{"formula": "OsPr2NaO6", "sg": "P2_1/c, #14", "xc": "r²SCAN shifted to the HSE06 gap", "remark": "4f levels left out", "calculated onset above band gap [eV]": 0.02, "onset of direct absorption at 10 per μm [eV]": 3.00, "direct absorption at 589 nm [per μm]": 0.00, "efficiency of an ideal solar cell 0.5 μm thick by direct absorption [%]": 6.6}
{"formula": "Rh4BaSe8", "sg": "C2/m, #12", "xc": "r²SCAN shifted to the HSE06 gap", "calculated onset above band gap [eV]": 0.42, "onset of direct absorption at 10 per μm [eV]": 1.60, "direct absorption at 589 nm [per μm]": 30, "efficiency of an ideal solar cell 0.5 μm thick by direct absorption [%]": 20.2}
{"formula": "USc3Rb3S8", "sg": "R-3m, #166", "xc": "r²SCAN+rVV10 shifted to the HSE06 gap", "calculated onset above band gap [eV]": 0.02, "onset of direct absorption at 10 per μm [eV]": 4.27, "direct absorption at 589 nm [per μm]": 0.00, "efficiency of an ideal solar cell 0.5 μm thick by direct absorption [%]": 13.0}
{"formula": "Np2Tl2O7", "sg": "C2/m, #12", "xc": "r²SCAN shifted to the HSE06 gap", "calculated onset above band gap [eV]": 0.33, "onset of direct absorption at 10 per μm [eV]": 3.67, "direct absorption at 589 nm [per μm]": 0.00, "efficiency of an ideal solar cell 0.5 μm thick by direct absorption [%]": 3.3}